We ran r2SCAN on Ga$_2$AlAs$_2$Sb(11-20) surface (space group P3m1, No. 156) (d$_{slab}$ = 8.2 Å) and found that its surface energy is 0.63 J/m^2.
When the (001) facet of TiNbN$_2$ (titanium niobium nitride) (space group I4$_1$/amd, No. 141) (d$_{slab}$ = 8.6 Å) is calculated with r2SCAN, the WF is 2.79 eV.
We ran r2SCAN+D3(BJ) on Hf$_5$NbC$_6$ (hafnium niobium carbide) (space group P-3m1, No. 164) and found that its electronic density of states near the Fermi level (within about 0.4 eV) is 0.186 states/eV per atom.
When ordered Ga$_{0.5}$Al$_{0.5}$N(100) surface (space group Pmn2$_1$, No. 31) (d$_{slab}$ = 4.7 Å) is calculated with PBEsol, the E$_{vac}$ − E$_{VBM}$ is 5.53 eV.
We ran PBEsol on B2 ruthenium aluminide(110) surface (d$_{slab}$ = 10.5 Å) and found that its WF is 4.81 eV.
We ran PET-OMAD-S+D3(BJ) (machine-learned potential) on neutral Ga$_{\mathrm{In}}$ (next to 1 As and 3 P) in ordered In$_{0.6}$Ga$_{0.4}$P$_{0.6}$As$_{0.4}$ (space group Cm, No. 8) (relative to the pure elements, supercell of 30 atoms) and found that its ΔE$_f$ is -0.32 eV.
We ran rev-vdW-DF2 on MoPt2-type VPt$_2$(001) surface (space group Immm, No. 71) (d$_{slab}$ = 4.2 Å) and found that its surface energy is 2.67 J/m^2.
When Fe$_2$PtNi$_9$ intermetallic (space group Cmmm, No. 65) is calculated with PBEsol, the degree of spin polarisation around E$_F$ is -50.51 % and the largest atomic spin magnetic moment is 2.825 Bohr magnetons.
We ran PBEsol on S substituting for N (next to 2 Sc and 4 Y) in Sc2Y3AlN6 (space group P2/m) (1 in 12) and found that its calculated HOMO-LUMO energy gap ΔE$_{HL}$ is 0.000 eV.
When Bi$_{\mathrm{Sn}}$ in ordered Si$_{0.5}$Ge$_{0.25}$Sn$_{0.25}$ (space group R3m, No. 160) (1 out of 7) is calculated with PET-OMAD-S (machine-learned potential), the energy of substitution is 0.80 eV.
When Cd$_2$ZnS$_2$Se (space group I-4m2, No. 119) is calculated with MACE-MPA-0 (machine-learned potential), the atomic volume is 25.2 A^3/atom.
We ran LDA on a (110)-cut slab of thorium orthosilicate (≈13-Å-thick layer) and found that its electron affinity χ is 3.15 eV.
When perovskite magnesium metagermanate(001) surface (d$_{slab}$ = 9.9 Å) is calculated with r2SCAN, the E$_{vac}$ − E$_{VBM}$ is 7.10 eV.
We ran PBEsol on HfPt$_2$Se$_5$Te (space group Cm, No. 8) and found that its lowest optical-branch frequency at the BZ center (negative for an imaginary mode) is 53.21 cm⁻¹.
We ran PBE+D3(BJ) on an atomically thin sheet of HfSSe (space group Cm, No. 8) (layer count 1) and found that its calculated bandgap is 0.70 eV.
When the (11-20) surface of Ba2Ag2CS (space group P-6m2) (4.3 Å film) is calculated with LDA (remark: doubtful: it includes the strain energy of another functional's geometry), the surface energy is 0.56 J/m^2.
When neutral Vac$_{\mathrm{Na}}$ in Na$_4$Li$_2$MnCl$_8$ (sodium lithium manganese chloride) (space group I4/mmm, No. 139) (calculated in a cell of 30 atoms) is calculated with PBE, the net μ$_{spin}$ per cell is 9 Bohr magnetons and the largest atomic spin magnetic moment is 3.919 Bohr magnetons.
When ordered Hf$_{0.5}$Ti$_{0.5}$C(10-10) surface (space group R-3m, No. 166) (d$_{slab}$ = 5.5 Å) is calculated with PBE, the calculated bandgap is 0.00 eV.
We ran SCAN on ordered Hf$_{0.5}$Ti$_{0.5}$O$_2$(110) surface (space group I4$_1$md, No. 109) (d$_{slab}$ = 9.4 Å) and found that its electron affinity χ is 4.65 eV.
When Sn$_{\mathrm{Si}}$ in 3C-silicon carbide (space group F-43m, No. 216) (1 out of 27) is calculated with PET-OMat-S (machine-learned potential), the energy of substitution is 3.01 eV.
We ran WC on a neutral C vacancy in Nb3CN2 (space group P-6m2) (24-atom cell, from the pure elements) (remark: doubtful: it includes the strain energy of another functional's geometry) and found that its ΔE$_f$ is 2.06 eV.
We ran PBEsol on MgSnS2 (space group P4/mmm) and found that its calculated bandgap is 0.00 eV.
We ran PBEsol on Ga$_{\mathrm{Mg}}$ (site 2 of 2) in Mg$_5$ZnO$_6$ (magnesium zinc oxide) (space group P31m, No. 157) (20% Ga-doped) and found that its calculated largest energy gap near the Fermi level is 2.275 eV and its calculated HOMO-LUMO energy gap ΔE$_{HL}$ is 0.000 eV.
When aluminum monoxycarbide(11-20) surface (space group P-6m2, No. 187) (d$_{slab}$ = 8.6 Å) is calculated with PBEsol, the calculated bandgap is 2.26 eV.
We ran PBE on ordered Sc$_{0.5}$In$_{0.5}$N (space group R-3m, No. 166) and found that its lowest optical-branch frequency at the BZ center (negative for an imaginary mode) is 97.30 cm⁻¹.
We ran MACE-MPA-0 (machine-learned potential) on ordered AlAs$_{0.375}$P$_{0.125}$Sb$_{0.5}$ (space group R3m, No. 160) and found that its formation energy per atom is -0.30 eV/atom.
We ran rev-vdW-DF2 on neutral C$_{\mathrm{i}}$ in ferric iodide (space group P-31m, No. 162) (calculated in a cell of 24 atoms) and found that its maximum atomic displacement in the host lattice is 0.920 Å.
We ran AM05 on neutral Ti$_{\mathrm{Ca}}$ in ordered Sr$_{0.5}$Ca$_{0.5}$TiO$_3$ (space group I-42m, No. 121) (relative to the pure elements, supercell of 40 atoms) (remark: doubtful: it includes the strain energy of another functional's geometry) and found that its ΔE$_f$ is 2.93 eV.
We ran r2SCAN on Ni3Tl2S2 (space group R-3m) and found that its electronic density of states near the Fermi level (within about 0.4 eV) is 0.535 states/eV per atom.
When silver aluminum oxide(010) surface (space group Pna2$_1$, No. 33) (d$_{slab}$ = 6.9 Å) is calculated with PBE, the E$_{vac}$ − E$_{VBM}$ is 5.80 eV.
When Ga$_{\mathrm{Sn}}$ (next to 6 Se) in a sheet of ordered SnSe$_{1.5}$S$_{0.5}$ (1 out of 12) is calculated with HSE06, the calculated HOMO-LUMO energy gap ΔE$_{HL}$ is 0.162 eV and the largest atomic spin magnetic moment is 0.062 Bohr magnetons.
When a (001) film of ZrNi (about 8 Å thick, with Pt for the outermost Ni) is calculated with revPBE+SOC, the WF is 4.03 eV.